First-principles data

Sc₄Mg₃Fe (space group No. 123)
functional: r2SCAN
energy of formation: -0.03 eV/atom